Computed values

oxidative attack of aqueous ClO⁻ on the Si–H bond of SiF3-H, 3 further explicit waters, etchant at 1 mol/L, multistep oxidation by ωB97M-V/SMD//B3LYP-D4 (remark: this method missed its lab check; only the oxidant's O transfer was searched, and its Cl transfer may be much faster) => Gibbs free energy barrier at 25 °C (largest rise from the reactants or any preceding minimum, including off-path minima) 67.5 kJ mol⁻¹, base-10 logarithm of the per-bond Eyring rate in s⁻¹ at 25 °C and an etchant concentration of 1 mol L⁻¹ 1.0, dilute-limit log k at 25 °C (k = second-order Eyring rate constant per bond in M⁻¹ s⁻¹) 6.1